Formula & Symmetry & Case & Functional & Remark & Result \\
\hline
gaseous GeCl(OH)3⁻ & - & doublet, anion of: chlorotrihydroxygermane & ωB97X-D3(BJ) & - & Ge-Cl internuclear distance 2.636 Å; minimum center–ligand bond length r(Ge–O) 1.805 Å; longest Ge–O distance from the central atom to a ligand 1.838 Å; θ_min(Cl–Ge–O) 87 deg; maximum Cl–Ge–O valence angle 170 deg; smallest O–Ge–O bond angle 96 deg \\
cubic ZnS & F-43m & coherent (111) twin boundary, rotation twin, 3% tensile strain normal to the plane, including the work done against that constant stress, repeat distance 36 Å & HSE06 on r²SCAN geometries & not checked against measurements; a shift away from the gap comes only from the repetition & calculated bandgap narrowing -0.003 eV; valence band edge shift with respect to the perfect crystal 0.002 eV; CBM shift relative to the perfect crystal 0.005 eV \\
parallel bilayer of GaS on H-MoTe2 in AbA BccB stacking & - & stacking sequence read from the bottom up, capital letters denote anions, lattice-matched by strain & HSE06-D3(BJ) on r²SCAN+rVV10 geometries & not checked against measurements & potential step (top vacuum minus bottom vacuum) 10.9 mV \\
α-Al2O3 & R-3c & Ga on Al's site next to interstitial O, charge -2, atom: Al with 7 O at 1.83 to 2.36 Å, 1.9 Å from the defect & HSE06 ΔSCF on r²SCAN geometries & such values missed their lab check, which had only other elements & binding-energy shift of the Al 2p photoemission peak from its position in the defect-free material -0.56 eV \\
a-InGaZnO4 at a low density of 5.24 g/cm³ & - & O atom (bonded to 2 In and 1 Ga; 3.36 Å from the defect) at interstitial H (charge -1; as a hydroxyl; nearest metals Ga at 2.4 Å, Zn at 2.5 Å, Ga at 3.1 Å, Ga at 3.6 Å and Zn at 3.6 Å) & LAK on r²SCAN geometries & such values missed their lab check; a learned potential made the glass; it may ionize in a larger cell; metals trap two of the electrons, and in HSE06 such forms are almost never as stable as charge +1; includes a lasting rearrangement of the glass & ¹⁷O quadrupole coupling C_Q (eQV_zz/h) 3.54 MHz \\
model SiOCH: methylated a-SiO2, 2.8 Si-CH3 nm⁻², 1.4 OH nm⁻² & - & reaction O-H* + Al(iBu)3 → O-Al(iBu)2* + isobutane (Al(iBu)3 = triisobutylaluminium), at a gas pressure of 10 Pa, in a 1.45 nm² simulation cell & transition-state theory on r²SCAN+rVV10 & this method missed its lab check on sticking probabilities; crowded by its periodic images; one patch of a glass that a learned potential made; the slab may have a lower form & Arrhenius activation energy E_a with the adsorbed state as initial state, T = 250 °C 0.22 eV; lg(A/s⁻¹) for the forward reaction of the adsorbed reactant, T = 250 °C 13.1; decadic logarithm of the rate coefficient in s⁻¹ for reaction out of the adsorbed state at 250 °C 11.0 \\
C54 TiSi2(001) with one adsorbed N atom per cell & - & 157 Å² surface cell, with a the shortest axis and c the longest & r²SCAN + Boltzmann transport & this method missed its lab check on pure metals; the bare face reconstructs in this cell & diffuse scattering fraction 1 - p (0 for specular scattering) 0.401; (ρ_film − ρ_0)·t/2 for a thick film with two identical surfaces, averaged over current directions 6.58 μΩ cm nm; (ρ_film − ρ_0)·t/2 for a thick film with two identical surfaces, j ∥ [100] 6.33 μΩ cm nm; (ρ_film − ρ_0)·t/2 for a thick film with two identical surfaces, j ∥ [010] 6.84 μΩ cm nm; diffuse scattering cross-section per defect, σ_diff 21.6 Å²; Δ(ρd) at 1 defect/nm², relative to the clean surface 3.56 μΩ cm nm \\
one Cs atom on free-standing monolayer 1H-WS2 with one S vacancy in the upper face & - & where it lands from above & r²SCAN+rVV10 & - & net Bader charge of Cs 0.87 e; m_Hirshfeld(Cs) 0.01 Bohr magnetons; total spin magnetic moment 1 Bohr magnetons; distance of closest approach between Cs and S atoms 3.65 Å; distance of closest approach between Cs and W atoms 4.04 Å \\
one C atom on free-standing graphene with a six-atom hole (one ring) whose 6 rim atoms are replaced by N & - & where it lands & r²SCAN+rVV10 & - & out-of-plane distance from the sheet's midplane 0.00 Å; net Bader charge of carbon 0.67 e; magnetic moment in the PAW sphere of C 0.00 μB; d_min(guest C–sheet N) 1.48 Å; maximum displacement magnitude u_max among sheet atoms 0.27 Å; net magnetic moment 0.00 Bohr magnetons \\
HfNiGa & P-62m & r2SCAN structure & GGA-PBEsol & - & ρλ along the a axis at constant λ 256 ×10⁻¹⁶ Ω m²; resistivity–mean free path product for transport along c, constant-λ approximation 8.92 ×10⁻¹⁶ Ω m²; constant-mean-free-path ρλ (harmonic mean over the three principal axes) 25.0 ×10⁻¹⁶ Ω m² \\
gaseous Ti(SH)2 & - & name: bis(sulfanyl)titanium & ωB97M-V without VV10//ωB97X-D3(BJ) & not checked against measurements & mean static electronic polarizability volume α′ 13.8 Å3 \\
the aqueous cleavage of the Si-H bond of Si(GeH3)2F-H (a cluster model of SiGe) by HF & - & 3 further explicit waters, etchant at 1 mol/L, associative path & ωB97M-V/SMD//B3LYP-D4 & this method missed its lab check & effective activation Gibbs energy at 25 °C (maximum rise above the lowest preceding minimum, reactants included) 64.5 kJ mol⁻¹; decadic logarithm of the Eyring–Polanyi rate per bond in s⁻¹ at 25 °C with etchant at 1 mol dm⁻³ 1.5; log k_2 (Eyring, per bond, k_2 in M⁻¹ s⁻¹, 25 °C, infinite dilution) 1.5 \\
a-In–Ga–Zn–O with cation ratio In:Ga:Zn = 3:1:1 & - & O atom (bonded to 3 In and 1 Zn; 2.72 Å from the defect) at an O vacancy holding one H (charge +1; as H on metal; the missing O was bonded to 3 In and 1 Ga; nearest metals Ga at 1.7 Å, In at 2.3 Å, In at 2.6 Å, In at 2.7 Å and In at 3.3 Å) & r²SCAN & such values missed their lab check; a learned potential made the glass & ¹⁷O quadrupole coupling C_Q (eQV_zz/h) -3.65 MHz; EFG asymmetry parameter η 0.89 \\
gas-phase abstraction from InCl3 by SiCl3 to form InCl2 and SiCl4 & - & - & ωB97X-D3(BJ) & - & reacting In-Cl bond length in reactant 1 2.28 Å; first-reactant Mayer bond order for the In–Cl bond that undergoes reaction 1.06; Hirshfeld partial charge on the In atom of the first reactant 0.67 e \\
free-standing (100) slab of tetragonal (P42/nmc) HfO2 with 8 cation layers & - & indexing cell 3.6 Å × 3.6 Å × 5.2 Å, HF uptake of 1 per 37 Å² per side & one-shot HSE06 on r²SCAN+rVV10 orbitals and geometries & not checked against measurements & parent bulk phase energy with the monoclinic (P21/c) bulk set to zero 155.5 meV per cation \\
4-atom Ni cluster on bare β-Si3N4(0001) & - & adsorption only, no surface reaction & HSE06+D3(BJ)//r²SCAN+rVV10 & the same calculation in r2SCAN+rVV10 missed its lab check; an atom lies within the surface; the program warned about an electronic state; the surface is metastable, as it has a lower form & energy of the heaped or upright form less the flat-lying form 0.84 eV \\
CH3C(CH3)N* → CH3C(CH2)N* + H* on the Si-terminated (10-11) surface of hexagonal MoSi2 & - & - & r²SCAN+rVV10//rev-vdW-DF2 & the same calculation in rev-vdW-DF2 missed its lab check & activation barrier relative to the adsorbed reactant 1.33 eV \\
otherwise clean Ge(001)-2×1, strained by −1.5% in its plane & - & reaction BH2* → BH* + H* (decomposition of an adsorbed fragment; the group's H moves to a surface Ge atom that is three or more bonds from its site, and its B atom bonds to a surface Ge atom that is two bonds from its site) at the two atoms of one dimer (Ge-BH2 and Ge-H), 2.48 nm² cell & transition-state theory on RPBE//r²SCAN+rVV10 & r2SCAN+rVV10 missed its lab check on barriers; a state with two lone dangling bonds may have a lower, spin-polarized form; the surface rearranged as it relaxed & log10 of the rate coefficient for crossing the barrier, in s⁻¹, at 300 °C -2.0; log10 of the rate coefficient for crossing the barrier, in s⁻¹, at 400 °C 0.2; log10 of the rate coefficient for crossing the barrier, in s⁻¹, at 500 °C 1.9 \\
molybdenum atom replacing zirconium in a free-standing 1T-ZrS2 monolayer & - & - & HSE & not checked against measurements & formation energy when neutral (from bcc Mo and hcp Zr) 4.03 eV \\
bare W(110) & - & reaction C6H13S* → C6H12 + SH* at a full inhibitor layer of hexanethiol (bound by HexSH → C6H13S* + ½ H2; 6.1 per nm²), 1.48 nm² cell & optB88-vdW//r²SCAN+rVV10 & r2SCAN+rVV10 missed its lab check on layers' densities and losses; the product isn't quite the equation's; the reference surface relaxed to a lower form & reaction energy to the adsorbed products 1.51 eV \\
the aqueous oxidation of the Si-Si bond of SiH2(OH)-Si(OH)3 (a cluster model of silicon) by HO2⁻ & - & 3 further explicit waters, etchant at 1 mol/L, an alternative to the lowest path found, multistep oxidation & LC-ωPBE-D3(BJ)/SMD//B3LYP-D4 & this method missed its lab check & effective activation Gibbs energy at 25 °C (maximum rise above the lowest preceding minimum, reactants included) 65.5 kJ mol⁻¹ \\
bare Si(100), with buckled dimers (p(2×2)) & - & reaction SiCl4 → SiCl3* + Cl* (dissociative adsorption), cell area 1.18 nm² & r²SCAN+rVV10 & - & Δμ_z per cell at the TS relative to the surface before reaction (z along the outward normal) -0.58 e Å; Hirshfeld charge Q_Hirsh (reacting Cl, TS) -0.10 e; change in the cell's outward dipole (with the products adsorbed, from the surface before the step) -0.14 e Å \\
wurtzite AlN(0001) film sandwiched between two W(110) electrodes under short-circuit boundary conditions & - & 10 cation layers thick, bcc W strained to match the film, abrupt interfaces, single domain & TASK on r²SCAN+rVV10 geometries & not checked against measurements & out-of-plane internal field E_int in the film (positive if parallel to the polarization) 4.1 MV/cm \\
CHC(O)CHC(C)O on Mo(111) & - & - & optB88-vdW//rev-vdW-DF2 & the same calculation in rev-vdW-DF2 missed its lab check & ΔE_form with CH4, H2O and H2 gases as the energy reference 3.73 eV \\